Task: estimate the r2SCAN meta-GGA result for a Zn atom (bonded to 4 O; 3.46 Å from the defect) at an O vacancy holding one H (charge -1; as H on metal; the missing O was bonded to 3 In and 1 Ga; nearest metals In at 1.6 Å, In at 1.8 Å, In at 2.2 Å, Zn at 3.5 Å and Ga at 3.6 Å) in glassy InGaZnO₄ (remark: such values missed their lab check; a learned potential made the glass; metals trap two of the electrons, and in HSE06 such forms are almost never as stable as charge +1).
Answer: zinc-67 quadrupolar coupling C_Q -14.2 MHz and EFG tensor asymmetry 0.60